Ba₃Y₄O₉ (#146), under biaxial strain of -1.2% in the (0001) plane / PET-MAD-S 1.6 (machine-learned potential) (remark: doubtful) / energy relative to the unstrained cell: 3.526 meV/atom / mean in-plane stress, positive in tension: -2.822 GPa
Sn₇Se₅Te₂ (#166), +3.38% shear deformation between [0001] and [11̄00] / MACE-MPA-0 (machine-learned potential) / energy relative to the unstrained cell: 3.411 meV/atom / shear stress: 1.102 GPa
Au₂CuAgIn₄Te₈ (#38), under biaxial strain of +3% in the (001) plane / DFT (PBEsol) / energy relative to the unstrained cell: 7.101 meV/atom / mean in-plane stress, positive in tension: 1.244 GPa
stannite-type Cu₂HgGeS₄, biaxially strained by +2% in the (100) plane, cell otherwise fixed / DFT (r2SCAN) / energy relative to the unstrained cell: 7.715 meV/atom / mean in-plane stress, positive in tension: 2.967 GPa